Calculated properties

Crystal, Symmetry, System, Functional, Remark, Isotropic ²⁷Al hyperfine coupling a [MHz], Axial ²⁷Al hyperfine coupling b (A∥ = a + 2b) [MHz]
wurtzite AlN, P63mc, "Pt on Al's site, charge +2, spin 1/2, about Cs symmetry, nucleus: Al with 4 N at 1.85 to 1.94 Å, 2.97 Å from the atom with the most spin, mean of 2 alike", HSE06 hybrid DFT, the isotropic part lacks core polarization, -5.07, 0.41